First-principles data

crystal; space group; case; theory; variation of reflectance R with polarisation at 633 nm [points]; mean absorption cross section per unit volume of a small sphere in water at wavelengths from 400 to 700 nm [μm² per μm³]; mean absorption cross section per unit volume of a small sphere in water at wavelengths from 700 to 1350 nm [μm² per μm³]; mean imaginary relative permittivity ε″ due to interband transitions in the 800–2500 nm range
La₈Ti₂Nb₂W₁₂O₅₁; P3̄; wavelength: 633, thickness: 10; DFT (r2SCAN); 8; 6.2; 43.6; 6.6